DFT results

Q: What does optPBE-vdW give for a (100)-oriented surface of AlAs2In2N in I-4m2, #119 (film thickness 5.9 Å)?
A: The electron affinity is 4.79 eV.

Task: estimate the r2SCAN meta-GGA result for a neutral oxygen interstitial defect in Au2Sn2Zn3 in P63/mmc, #194 (calculated in a cell of 42 atoms).
Answer: density of states within about 0.4 eV of the Fermi level 0.289 states/eV per atom

Task: estimate the PBEsol+DMFT result for Mn3Si in Pmmn, #59.
Answer: largest lasting moment of a d shell in the paramagnet 1.653 μB and largest instantaneous moment of a d shell 2.522 μB

Task: estimate the HSE12s result for AuBaSc in P4/nmm, #129.
Answer: density of states within about 0.4 eV of the Fermi level 1.159 states/eV per atom